Computed values

| Crystal | Symmetry | System | Functional | Remark | Result |
|---|---|---|---|---|---|
| SiHCl3 on clean monoclinic ZrO2(-111) | - | coverage 0.75 per nm², reacted: split into SiHCl2 (on O and Zr) and Cl (on Zr), 1 Si-Cl bond opened | r²SCAN+rVV10 | not checked against measurements; other products may be lower | reactive chemisorption energy, gas-phase reference (negative = exothermic) -2.90 eV |
| bare TiN(100) slab | - | reaction [C4H9O3P]H* + Ru(EtCp)2 → [C4H9O3P]Ru(EtCp)* + EtCpH (Ru(EtCp)2 = bis(ethylcyclopentadienyl)ruthenium) at a full inhibitor layer of butylphosphonic acid (bound by BuPO3H2 → PC4H10O3* + ½ H2; 5.6 per nm²), 1.78 nm² cell, gas at 10 Pa | transition-state theory on rev-vdW-DF2//r²SCAN+rVV10 | not checked against measurements; from a constrained structure, not a true saddle; its electronic state is in doubt; with estimated vibrations | k_B T² d ln k/dT for the reaction from the adsorbed state at 250 °C 9.30 eV; log10 k_fwd (k_fwd in s⁻¹, adsorbed reactant) at 250 °C -76.1 |
| HfO2, tetragonal, S.G. P42/nmc, cation sites 6.25% Sc and 6.25% Nb | - | stress-free, one quasi-random Hf28Sc2Nb2O64 cell | GGA-PBEsol | not checked against measurements; the tetragonal cell is distorted, and is tetragonal only on average; the cell is held, and may deform if free | tr(ε_∞)/3 5.24 |
| gas-phase reaction B2H6 → 2 BH3 | - | - | RPBE//PBE0-D3(BJ) | not checked against measurements | ΔH_d at 298 K (dissociation) 166.8 kJ mol⁻¹ |
| third intermediate in the aqueous cleavage of the Si-N bond of Si(CH3)(NH2)2-NHSiH3 (a cluster model of SiCN) by water | - | 3 further explicit waters, in pure water, associative path; at this point: adduct | B3LYP-D4/C-PCM | - | Si–N distance to the leaving group 2.111 Å; new-bond length d(Si–O) 1.608 Å; new bond–leaving group bond angle 89 deg |
| loss of H⁺ from [Co(H2PO4)(H2O)5]²⁺ to form [Co(HPO4)(H2O)5]⁺ in aqueous solution | - | ligand, in any protonation state: phosphate | ωB97M-V/SMD//B3LYP-D4 with 12 explicit outer waters plus a DLPNO-CCSD(T) correction found without them | the same calculation in ωB97M-V/SMD missed its lab check; the method's mean absolute error on like measurements is 1.9 log units; a structure keeps a stray imaginary mode | dissociation constant (pKa, 25 °C) -0.9 |
| missing O atom near the interface of amorphous Al2O3 with amorphous InGaZnO4 | - | 2.5 Å into the amorphous InGaZnO4 from interface 2, at a site bonded to 1 Ga + 2 In + 1 Zn | TASK | one site in one model; a metastable level in HSE06; the glass itself may hold the carrier; a nearby site is lower; a lower state of another sort isn't counted; not converged with the cell's size; the same calculation in HSE06 missed its lab check | +1/0 CTL referenced to the VBM of amorphous InGaZnO4 0.82 eV |
| gaseous MoBr2(CO)4⁻ | - | doublet, anion of: dibromotetracarbonylmolybdenum | ωB97X-D3(BJ) | - | q_Hirshfeld(Mo) 0.22 e; charge on each bromine atom by Hirshfeld partitioning -0.38 e; least positive Hirshfeld partial charge among the CO ligands -0.14 e; maximum Hirshfeld ligand charge q_max(CO) -0.09 e; Hirshfeld atomic spin population of molybdenum 0.58; Hirshfeld spin on each Br 0.08 |
| GaInO4Zn | R3m | Hf_In defect | r²SCAN | - | Hf–O nearest-neighbour bond length for charge +1 2.09 Å; displacement of Hf from the lattice site in charge state +1 0.23 Å |
| Cu3SbSe4 | I-42m | r2SCAN structure | PBEsol + Boltzmann transport with a constant mean free path | the same calculation in r2SCAN missed its lab check | Hall carrier density at 295 K from the absolute value of the average Hall coefficient 0.704 ×10²² cm⁻³; μ_H(295 K) per nm of mean free path 2.14 cm²/(V s) |
| non-crystalline In–Ga–Zn oxide with [In]:[Ga]:[Zn] = 1:2:1 | - | O atom (bonded to 2 Ga and 2 Zn at 1.89 to 2.32 Å), defect-free, quenched sample 4 | r²SCAN with semicore states | such values missed their lab check; a learned potential made the glass | C_Q(¹⁷O) 2.94 MHz |
| fluorine–zinc neutral-atom pair in isolation | - | lowest electronic state found, classical scattering by the repulsive part of the potential, by centre-of-mass energy | scalar-relativistic Hartree-Fock | not checked against measurements | σ_m at 100 eV 2.48 Å²; σ_m at 300 eV 1.40 Å²; σ_m at 1000 eV 0.665 Å²; σ_m at 3000 eV 0.306 Å² |